| Crystal | System | Functional | Remark | Orientationally averaged ε∞ |
|---|---|---|---|---|
| t-phase HfO₂ (space group P42/nmc) with 25 cation% Ge | no applied stress, one SQS realization with cell contents Hf₂₄Ge₈O₆₄ | DFT-HSE06 | not checked against measurements; the tetragonal cell is distorted, and is tetragonal only on average; the cell is held, and may deform if free | 4.27 |
| tetragonal (P42/nmc) ZrO2 with Mn on 6.25% of the cation sites and compensating vacancies on 3.12% of the O sites | stress-free, one quasi-random Zr30Mn2O62 cell | r2SCAN+rVV10 | not checked against measurements | 5.06 |
| magnesium-doped Hf₀.₅Zr₀.₅O₂, monoclinic P21/c polymorph, 6.25% cation-site substitution, 3.12% of O sites vacant as compensation | no applied stress, one SQS realization with cell contents Hf₁₅Zr₁₅Mg₂O₆₂ | DFT-HSE06 | not checked against measurements | 4.26 |
| polar orthorhombic (Pca21) Hf0.5Zr0.5O2 with Gd on 6.25% of the cation sites, Ga on 6.25% of the cation sites and compensating vacancies on 3.12% of the O sites | stress-free, one quasi-random Hf14Zr14Gd2Ga2O62 cell | DFT-HSE06 | not checked against measurements | 4.43 |